Calculated properties

O-covered Mo(110) (0.50 ML, threefold sites, 2×1), surface Mo atom (bonded to 2 O and 10 Mo, and to N of the adsorbate; 0.9 Å below the adsorbate-free surface's top heavy atom) beside adsorbed atomic N, adsorbed at a surface density of 0.89 × 10¹⁴ per cm² by PBEsol ΔSCF on r2SCAN+rVV10 geometries -> core-level Mo 3d5/2 binding energy (from the Fermi level, calibrated to one measured line) 228.50 eV, core-level Mo 3d5/2 binding-energy shift (relative to the substrate's own line) 0.61 eV